When C<sub>6</sub>H<sub>9</sub>TlF<sub>3</sub>NO in P2<sub>1</sub>/c is calculated with r2SCAN+D3(BJ), the mean distance d<sub>avg</sub> of the 4 nearest atoms from the Tl site is 2.146 Å.